DFT results

According to r2SCAN on r2SCAN+rVV10 geometries, a surface O atom (bonded to 3 Hf, and to Ta of the adsorbate; 1.2 Å below the adsorbate-free surface's top heavy atom) beside intact adsorbed TaF5 on hydroxylated monoclinic HfO2(-111), with 2.3 terminal OH and 2.3 bridging OH per nm² (coverage 0.76 per nm²) (remark: partly dissociated, with a bond stretched by over 18%; a bond of the surface opens) has a Bader charge of O (ground state) of -1.31 e and a Bader charge of O (with the core hole, counting its charge) of -0.81 e.

At the r²SCAN level, the (F(i)–Ti(Zr)) defect complex in monoclinic ZrO2 (charge state -1) shows a Bader charge of O (one atom 2.8 Å from the defect's centre) of -1.29 e, a Bader charge of O (one atom 3.0 Å from the defect's centre) of -1.20 e, a Bader charge of O (one atom 3.2 Å from the defect's centre) of -1.35 e, a Bader charge of O (one atom 3.3 Å from the defect's centre) of -1.34 e, a Bader charge of O (one atom 3.4 Å from the defect's centre) of -1.33 e and a Bader charge of O (mean over 2 atoms 3.6 Å from the defect's centre) of -1.31 e.

At the r²SCAN level, Hf on Si's site next to S on O's site in α-quartz SiO2 (space group P3221) (charge 0) shows a Bader charge of O (mean over 2 atoms 2.4 Å from the defect's centre) of -1.44 e, a Bader charge of O (one atom 2.7 Å from the defect's centre) of -1.43 e, a Bader charge of Si (one atom 2.7 Å from the defect's centre) of 3.12 e, a Bader charge of O (one atom 3.2 Å from the defect's centre) of -1.62 e, a Bader charge of O (one atom 3.3 Å from the defect's centre) of -1.62 e and a Bader charge of Si (one atom 3.3 Å from the defect's centre) of 3.22 e.

According to r2SCAN on r2SCAN+rVV10 geometries, an O atom (bonded to C, and to Ti of the surface) of intact adsorbed acetone on pristine (101) facet of anatase TiO2 (adsorbate coverage of 0.86 per nm²) has a Bader charge of O (ground state) of -1.21 e, a Bader charge of O (with the core hole, counting its charge) of -0.71 e and an adsorbate's gain of Bader electrons with the core hole (which overstates the charge transfer) of 0.15.